Crystal  Symmetry  Case  Method  Result
PtFe4W  #216  -  DFT (r2SCAN)  magnetisation μ0M 1.33 T; P(EF) -24 %
Pb2AgK  #63  -  DFT (r2SCAN)  interband part of Im ε(ω) at a photon energy of 0.5 eV 14; interband part of Im ε(ω) at a photon energy of 0.75 eV 21; interband part of Im ε(ω) at a photon energy of 1 eV 18; interband part of Im ε(ω) at a photon energy of 1.25 eV 22; interband part of Im ε(ω) at a photon energy of 1.5 eV 24; interband part of Im ε(ω) at a photon energy of 2 eV 19
Sc4TaFe19P12  Pm  -  DFT (r2SCAN)  magnetisation μ0M 0.098 T; P(EF) -10 %
Cs2NbBr4F2  C2/m  -  r2SCAN+rVV10  avg. Bader vol. (Cs) 37.2 Å^3; avg. Bader vol. (Nb) 12.3 Å^3; avg. Bader vol. (Br) 39.0 Å^3; avg. Bader vol. (F) 17.7 Å^3
Rh3Ni2  #12  -  DFT (r2SCAN)  N(EF) 1.27 per eV per atom
Al3Pd4ScLa2  #115  -  DFT (r2SCAN)  avg. Bader vol. (La) 22.8 Å^3; avg. Bader vol. (Sc) 12.2 Å^3; avg. Bader vol. (Pd) 28.3 Å^3; avg. Bader vol. (Al) 11.3 Å^3
V3B4  #71  -  DFT (r2SCAN)  avg. Bader vol. (V) 8.6 Å^3; avg. Bader vol. (B) 8.3 Å^3
Ni2BiS  Pmma  -  r2SCAN+rVV10  main component Vzz of the EFG tensor at Bi -70.0 ×10²¹ V/m²; asymmetry parameter of the electric field gradient at Bi 0.08; magnitude of the Bi quadrupole coupling constant 715 MHz; highest-frequency Bi NQR line 119 MHz; main component Vzz of the EFG tensor at S 2.31 ×10²¹ V/m²; asymmetry parameter of the electric field gradient at S 0.82
AuGeAs  #5  -  DFT (r2SCAN)  elastic constant C11 79.7 GPa; elastic constant C12 52.4 GPa; elastic constant C13 67.8 GPa; elastic constant C22 208 GPa; elastic constant C23 64.7 GPa; elastic constant C33 152 GPa
MgRu2O6  P321  99Ru Mössbauer spectrum  DFT (r2SCAN)  mean isomer shift δ with respect to metallic ruthenium 0.01 mm/s
U3CdRb2S8  #160  -  r2SCAN+rVV10 shifted to the HSE06 gap  refractive index in the long-wavelength limit 2.29; ε∞ 5.26; refractive index n (λ = 589 nm) 2.93; long-wavelength Δn 0.520; Δn(589 nm) 1.311; direct optical absorption onset E_onset at 1 μm⁻¹ 2.23 eV
ScBa3B9O18  #176  -  DFT (r2SCAN)  splitting of the top two valence bands 0.00 eV
BiGdO2S  #156  -  DFT (r2SCAN)  energy separation to the next valence band of the same spin 0.38 eV
Ru2Sm  #227  -  DFT (r2SCAN)  CIELAB lightness 87; CIE a* 3; CIE b* 4; C* (CIELAB color) 5
Zn2Rh4MnTi  #123  -  DFT (r2SCAN)  ρλ along the worst axis 22.1 ×10⁻¹⁶ Ω m²
Y6MnSn2S14  P3  -  DFT (r2SCAN)  avg. Bader vol. (Y) 14.7 Å^3; avg. Bader vol. (Mn) 11.0 Å^3; avg. Bader vol. (Sn) 16.2 Å^3; avg. Bader vol. (S) 26.8 Å^3
CaGaNpCl6  P-31c  -  r2SCAN+rVV10  unsigned on-site spin magnetic moment (Np, w/ SOC) 3.55 μB; total spin magnetization with SOC 3.87 μB per formula unit
Ti4CoNiP2  Pm  -  DFT (r2SCAN)  atomic volume 14 A^3/atom
In3RuSc4  #123  Mössbauer hyperfine parameters of 99Ru  DFT (r2SCAN)  chemical isomer shift of Ru relative to ruthenium metal -0.06 mm/s; quadrupolar coupling constant at the Ru nucleus 0.51 mm/s; main component Vzz of the EFG tensor at Ru 6.57 ×10²¹ V/m²; asymmetry parameter of the electric field gradient at Ru 0.00
Y3Ag2Ga  P4/mmm  -  DFT (r2SCAN)  real part of the dielectric function at 633 nm -5.0; dielectric loss factor ε″ at 633 nm wavelength 16
ZnCu3Ba4  #25  -  DFT (r2SCAN)  real part of the dielectric function at 633 nm -8.1; dielectric loss factor ε″ at 633 nm wavelength 11
YPdCu  Cmcm  -  DFT (r2SCAN)  CIELAB lightness 76; CIE a* 5; CIE b* 3; C* (CIELAB color) 6
ScAg3Sb3Se8  #166  -  DFT (r2SCAN)  atomic volume 24 A^3/atom
C15H15NO3  #4  -  r2SCAN+rVV10  avg. Bader vol. (C) 9.2 Å^3; avg. Bader vol. (H) 6.3 Å^3; avg. Bader vol. (O) 17.2 Å^3; avg. Bader vol. (N) 10.4 Å^3